Simulation summary

We ran r2SCAN+rVV10 on the (100) surface of GeSiS3 [P21/c] and found that its semilocal electron affinity is 3.76 eV and its semilocal ionisation energy is 6.08 eV.
We ran band alignment in G0W0 (on r2SCAN's bands) on the (010) facet of Hg5 O4 S5 [P1, #1] (remark: a learned potential puts a cut that couldn't be used 0.10 J/m² lower; the crystal distorts in a learned potential) and found that its ionisation energy by G0W0 at the most stable face is 7.18 eV and its electron affinity by G0W0 is 4.42 eV.
We ran a learned potential, on slabs that it relaxed and DFT didn't on Na2ZnSn2As4 [P-4m2] and found that its mean surface energy of the equilibrium shape, from slabs that a learned potential relaxed and DFT didn't is 0.46 J/m², its share of the equilibrium shape on its main form of face, from slabs that a learned potential relaxed and DFT didn't is 44 %, its flatness of the equilibrium shape, from slabs that a learned potential relaxed and DFT didn't is 1.76, its elongation of the equilibrium shape, from slabs that a learned potential relaxed and DFT didn't is 1 and its sphericity of the equilibrium shape, from slabs that a learned potential relaxed and DFT didn't is 0.87.
When MgZnAl2As2Te2 [P-421m] is calculated with DFT-HSE06, the computed least direct gap is 2.39 eV and the computed band gap with spin-orbit coupling is 2.21 eV.
When the Co-Ir compound Co5Ir4 [Cmcm, #63] is calculated with DFT-r2SCAN, the net magnetic moment is 0.0 μB per atom.
We ran DFT-HSE06 on anatase titanium(IV) oxide [I41/amd, #141] and found that its computed least direct gap is 4.03 eV, its density is 3.91 g/cm³ and its energy above competing phases is -160 meV/atom. When TiO2 (I41/amd) is measured, the smallest direct gap is 3.5 eV (anatase) and the density is 3.9 g/cm³ (anatase).
We ran r2SCAN+rVV10 on Cu1 Po1 [P63mc, #186] and found that its computed band gap is 0.0 eV.
When the (101) facet of palladium aluminum fluoride (PdAlF6) [P-1, #2] is calculated with DFT-r2SCAN, the ionization potential is 9.0 eV.
We ran RPBE on the (001) surface of Ni3Cu2 [I4/mmm] and found that its adsorption energy of H by RPBE is 0.01 eV, its adsorption energy of OH by RPBE is 0.24 eV and its adsorption energy of H less that of OH by RPBE is -0.24 eV.
We ran r2SCAN+U on Bi11 O42 Te4 W4 Y1 [P1, #1] and found that its bulk modulus is 91 GPa.
We ran DFT-r2SCAN on Mg1 O6 Pb1 Te1 [P321, #150] and found that its bulk modulus is 130 GPa.
We ran r2SCAN+U+rVV10 on La2CoHfO6 [P21/c] and found that its computed band gap is 3.4 eV.